Computed values

Task: estimate the HSE result for Cr1 Cs2 H6 Mg1 (space group No. 164).
Answer: shear modulus (VRH average) 11.47 GPa, modulus of elasticity (Hill average) 28.77 GPa, elastic stiffness coefficient c11 31.75 GPa, elastic stiffness coefficient c12 12.32 GPa, elastic stiffness coefficient c13 0.47 GPa and elastic stiffness coefficient c33 97.88 GPa

Task: estimate the HSE result for a neutral In vacancy (site 3 of 8) in In8P3As2Sb3 (space group Cm) (48-atom cell) (remark: doubtful).
Answer: total magnetization of the cell 1 Bohr magnetons

Task: estimate the HSE result for the (10-10) facet of H6 Hf1 K2 (space group No. 189) (t_film = 10.9 Å).
Answer: EA 0.58 eV

Q: What does r²SCAN give for the (001) facet of In2 Pd1 Sr2 (space group No. 12) (t_film = 11.0 Å)?
A: The mean nearest-neighbor separation is 2.956 Å, the slab thickness d between the centres of the outermost atoms is 8.359 Å and the shortest interatomic distance is 2.708 Å.

Q: What does WC give for neutral antisite C on the Si sublattice (C(Si)) (site 4 of 5) in C1 Ge2 Si5 (space group No. 156) (32-atom cell, μi = μi(pure element)) (remark: doubtful: it includes the strain energy of another functional's geometry)?
A: The defect formation energy is 0.97 eV.

Q: What does r²SCAN give for a neutral vacant C site (Va(C)) (site 3 of 3) in C8 Ta5 Ti3 (space group No. 21) (supercell size: 32 atoms)?
A: The average outward relaxation of the first-neighbor shell around the defect is 0.100 Å and the greatest distance moved by any host atom is 0.136 Å.

Q: What does r²SCAN give for tetragonal LaVO4 (space group I41/amd)?
A: The shear modulus (VRH average) is 35.60 GPa, the modulus of elasticity (Hill average) is 96.99 GPa, the elastic stiffness coefficient c11 is 201.8 GPa, the elastic stiffness coefficient c12 is 37.46 GPa, the elastic stiffness coefficient c13 is 79.31 GPa and the elastic stiffness coefficient c33 is 294.1 GPa.

Q: What does TM give for neutral antisite Tl on the At sublattice (Tl(At)) in thallium(I) astatide (space group No. 225) (32-atom host supercell, Tl-rich regime) (remark: doubtful: it includes the strain energy of another functional's geometry)?
A: The defect formation energy is 2.12 eV.

Q: What does r2SCAN+rVV10 give for Bi at the Se position (Bi(Se)) (next to 3 In and 1 Mg) in In4 Mg1 Mn1 Se8 (space group No. 160) (1 of 16 replaced) (remark: not the ground state; doubtful: it includes the strain energy of another functional's geometry)?
A: The substitution energy E_sub is 2.64 eV.

Task: estimate the GGA-PBEsol result for the neutral Rh self-interstitial (Rhᵢ) in F6 Hg1 Rh1 (space group No. 148) (supercell size: 32 atoms).
Answer: density of states within about 0.4 eV of the Fermi energy 0.423 states/eV per atom, degree of spin polarisation around EF -22.36 %, total magnetization of the cell 0.998 Bohr magnetons and largest local spin magnetic moment μ_spin 0.205 Bohr magnetons

Q: What does GGA-PBEsol give for the (11-20) facet of Ag1 O2 Tl1 (space group No. 166) (t_film = 3.4 Å)?
A: The EA is 4.98 eV.

Q: What does SevenNet-l3i5 (machine-learned potential) give for Ag2 Mg1 Sn1 Te4 (space group No. 121)?
A: The volume per atom is 34.5 Å³ per atom.